Calculated properties

Compound & Space group & System & Method & Result \\
\hline
AgCd2InSe4 & I-42m & - & derived from the RPA on the volume (on r2SCAN's orbitals) & density by the RPA 5.65 g/cm³ \\
orthorhombic MgAlH5 & C2221 & - & hybrid DFT (HSE06) & calculated least direct gap 4.62 eV \\
rhombohedral Ca2PbSnTe4 & R-3m & - & DFT (r2SCAN) & volume 33.4 Å³/atom \\
monoclinic KBiW2O8 & C2/c & - & hybrid DFT (HSE06) & calculated least direct gap 3.95 eV \\
orthorhombic ErPdGa & Pnma & - & DFT (r2SCAN) & shear modulus 27 GPa; Young's modulus 74 GPa \\
GdInO3 & P63cm & (11-20) surface & DFT (r2SCAN) & surface energy 0.98 J/m2 \\
orthorhombic TaNiB2 (001) surface & Pnma & without spin polarization & DFT (r2SCAN) & surface energy 2.95 J/m2 \\
Ca3SbN & Pm-3m & - & r2SCAN+rVV10 & calculated least direct gap 0.70 eV \\